Computed values

hybrid DFT (HSE06) run on rhombohedral Ca3SeO6 (space group No. 148) finished: CBM effective mass = 0.60 m0
MACE-MPA-0 (machine-learned potential) run on tetragonal CaPdRuGe2 (space group No. 119) finished: elastic stiffness coefficient c44 = 38.36 GPa, Hill-averaged Poisson ratio = 0.321, polycrystalline longitudinal sound velocity = 4.522 km/s, polycrystalline shear wave velocity = 2.322 km/s, Debye temperature from elastic wave velocities = 291.8 K
PET-OMat-S (machine-learned potential) run on tetragonal LaCu2Ga2 (space group No. 129) finished: isotropic shear modulus μ (Hill approximation) = 22.48 GPa, VRH Young's modulus = 61.82 GPa, elastic stiffness coefficient c11 = 136.9 GPa, elastic stiffness coefficient c12 = 39.88 GPa, elastic stiffness coefficient c13 = 70.96 GPa, elastic stiffness coefficient c33 = 104.5 GPa
EAM (force field) run on tetragonal AuCu2Al3 (space group No. 123) finished: elastic stiffness coefficient c11 = 88.90 GPa, elastic stiffness coefficient c12 = 102.2 GPa, elastic stiffness coefficient c13 = 87.50 GPa, elastic stiffness coefficient c33 = 167.9 GPa, elastic stiffness coefficient c44 = 34.20 GPa